Calculations on the Hf-Ni-Cu-Au compound Hf8Ni6CuAu in Cm with PET-OMat-S (machine-learned potential) yield a S-wave velocity of the polycrystalline material of 1.872 km s⁻¹ and an elastic Debye temperature θD of 245.0 K.
Calculations on K2TeI3Br in Fmm2 with PET-MAD-S 1.6 (machine-learned potential) yield a S-wave velocity of the polycrystalline material of 1.158 km s⁻¹ and an elastic Debye temperature θD of 110.3 K.